Computed values

Formula, Space group, Method, Magnetic moment [μ_B/atom]
Sc₂GaN₃, P6₃/mmc, DFT (r2SCAN), 0.0